Computed values

Tricarbonyl(trimethylenemethane)ruthenium adsorbed on a full inhibitor layer of trimethoxy(propyl)silane (bound by Si(nPr)(OMe)3 + H* → SiC5H13O2* + CH4O; 2.8 per nm²) on a-SiO2 (4.1 OH/nm²) (1.45 nm² periodic slab, gas held at 10 Pa) was studied in transition-state theory on rev-vdW-DF2//r2SCAN+rVV10 (remark: not checked against measurements; one patch of a glass that a learned potential made; the slab has a lower form; with estimated vibrations), where its log10 of the equilibrium fractional coverage by the intact molecule, ignoring reactions (250 °C) equals -10.6. Mo(CO)6 adsorbed on a full inhibitor layer of bis(dimethylamino)dimethylsilane (bound by SiMe2(NMe2)2 + H* → SiC4H12N* + C2H7N; 1.8 per nm²), less one molecule per cell, on a-Al2O3 (7.2 OH/nm²) (1.11 nm² periodic slab, gas held at 10 Pa) was studied in transition-state theory on HSE06-D3(BJ)//r2SCAN+rVV10 (remark: not checked against measurements; one patch of a glass that a learned potential made; the slab has a lower form; with estimated vibrations), where its log10 of the equilibrium fractional coverage by the intact molecule, ignoring reactions (250 °C) equals -5.0. WCl5 adsorbed on a full inhibitor layer of acetic acid (bound by AcOH + NH2* → C2H3O2* + NH3; 4.3 per nm²), less one molecule per cell, on amorphous Si3N4 with 4.3 NH2 and 4.3 NH per nm² (1.16 nm² cell, gas at 10 Pa) was studied in transition-state theory on optB88-vdW//r2SCAN+rVV10 (remark: not checked against measurements; one patch of a glass that a learned potential made; the slab has a lower form; with estimated vibrations), where its log10 of the equilibrium fractional coverage by the intact molecule, ignoring reactions (400 °C) equals -4.1. Within transition-state theory on optB88-vdW//r2SCAN+rVV10, MoCl5 adsorbed on a full inhibitor layer of aniline (bound by aniline → C6H6N* + ½ H2; 2.0 per nm²) on bare W(110) (1.48 nm² cell, gas at 10 Pa) (remark: not checked against measurements; with estimated vibrations) is found to have a log10 of the equilibrium fractional coverage by the intact molecule, ignoring reactions (400 °C) of 0.0. (dimethylamino)trimethylsilane adsorbed on Ru(0001), with a full layer of H in fcc hollows (1.01 nm² cell, gas at 10 Pa) was studied in transition-state theory on rev-vdW-DF2//r2SCAN+rVV10 (remark: not checked against measurements; another reaction may be faster), where its log10 of the equilibrium fractional coverage by the intact molecule, ignoring reactions (250 °C) equals -7.6.